Task: estimate the r2SCAN result for CaZnAsH (P4/nmm).
Answer: average volume per atom 16.8 Å³/atom

Task: estimate the r2SCAN result for C49 hafnium disilicide.
Answer: α²F-weighted log-average phonon energy from r2SCAN 23.9 meV and λ⟨ω²⟩ (r2SCAN) 229 meV²

Q: What does G0W0 with spin-orbit coupling give for CaSbS2I (C2/m)?
A: The calculated bandgap is 2.21 eV.

Q: What does r2SCAN give for BaSrGa4 (P6/mmm)?
A: The magnetic moment is 0.00 μB/atom.

Q: What does r2SCAN give for LuGa3 (Pm-3m)?
A: The α²F-weighted log-average phonon energy from r2SCAN is 12.8 meV, the intrinsic London penetration depth calculated with r²SCAN is 33 nm, the ξ_clean (r²SCAN) is 362 nm, the superconducting gap variation over the Fermi surface (r2SCAN) is 28 % and the λ⟨ω²⟩ (r2SCAN) is 134 meV².

Task: estimate the AMSET in r2SCAN with spin-orbit coupling result for K2NiF4-type barium orthoplumbate (temperature: 300, carriers: electrons, doping: 19).
Answer: μ_e (AMSET, 300 K) 32 cm² V⁻¹ s⁻¹, n-type Seebeck coefficient S (10¹⁹ cm⁻³, 300 K, AMSET) -166 uV/K and n-type PF_max at room temperature calculated with AMSET 3.3 μW/(cm K²)

Task: estimate the r2SCAN+rVV10 result for YGaI (P-3m1).
Answer: ΔH_f -1.23 eV atom⁻¹

Q: What does a learned potential, at 300 K with vibrations, on a structure that the potential relaxed and DFT didn't give for TmHg2Zn (Fm-3m)?
A: The V(300 K) from an ML potential including phonons is 20.83 Å³/atom.

Q: What does PBEsol give for scandium digermanide (ScGe2) (Cmcm)?
A: The ΔH_f is -0.66 eV atom⁻¹.

Q: What does r2SCAN+rVV10 give for GePBr7 (R3)?
A: The average volume per atom is 34.4 Å³/atom.

Task: estimate the HSE06 result for aluminum antimonate (AlSbO4) (P-421m).
Answer: calculated bandgap 3.74 eV

Task: estimate the r2SCAN result for Li4Cu3AlP4 (P-43m).
Answer: intermediate-to-maximum principal plasma frequency ratio 1 and a* minus b* in the CIE L*a*b* colour space 17

Task: estimate the HSE06 result for CuZn4Te4Br (Cm).
Answer: calculated smallest direct gap 2.19 eV

Task: estimate the r2SCAN result for Ba3VPt4 (I-43m).
Answer: D_calc 9.77 g/cc, decomposition energy ΔE_d (compound minus competing phases) 371 meV/atom, cohesive energy 4.66 eV atom⁻¹ and density of states at the Fermi energy 0.38 per eV per atom

Task: estimate the at 0 K, r2SCAN+rVV10 result for PbGe2S4 (Ama2).
Answer: maximum clamped Pockels coefficient r^S 9.83 pm/V, clamped (n³r)_max 222.0 pm/V and max. n³r^S/ε (ε parallel to the field) 8.50 pm/V

Task: estimate the r2SCAN+rVV10 result for Ba4Hg2Te3 (P-3m1).
Answer: magnetic moment 0.00 μB/atom

Q: What does r2SCAN give for Pa4N6S (R-3m)?
A: The magnetic moment is 0.00 μB/atom.

Task: estimate the r2SCAN+rVV10 result for B1 thorium monoantimonide.
Answer: transport spin polarization (negative if minority spins dominate) 0.0 %

Task: estimate the PBEsol, quasi-harmonic to first order result for Mo6Be2C7 (R-3m).
Answer: direction-averaged linear CTE at room temperature from PBEsol 4.2 ×10⁻⁶ K⁻¹, DFT-PBEsol average linear TEC in the range 300–1000 K 5.7 ×10⁻⁶ K⁻¹, GGA-PBEsol mean Grüneisen coefficient at room temperature 1.47 and PBEsol temperature derivative of pressure at constant volume at room temperature 4.17 MPa/K

Task: estimate the HSE06 result for zinc antimonate (ZnSb2O6) (P42/mnm).
Answer: magnetic moment 0.00 μB/atom

Q: What does r2SCAN+rVV10 give for Rb2SeBr2Cl4 (I4/mmm)?
A: The D_calc is 3.54 g/cc, the decomposition energy ΔE_d (compound minus competing phases) is 4 meV/atom and the cohesive energy is 2.68 eV atom⁻¹.

Q: What does r2SCAN+rVV10 give for KTi2TaS6 (P-31m)?
A: The D_calc is 3.56 g/cc, the decomposition energy ΔE_d (compound minus competing phases) is 21 meV/atom, the cohesive energy is 5.27 eV atom⁻¹ and the density of states at the Fermi energy is 0.43 per eV per atom.

Q: What does anisotropic Eliashberg theory in PBEsol give for La2GaAl2Sn (Imm2)?
A: The anisotropic Eliashberg T_c is 0.4 K.

Task: estimate the r2SCAN result for NaPdPS4 (I4/mcm).
Answer: D_calc 2.87 g/cc, decomposition energy ΔE_d (compound minus competing phases) -21 meV/atom and cohesive energy 3.59 eV atom⁻¹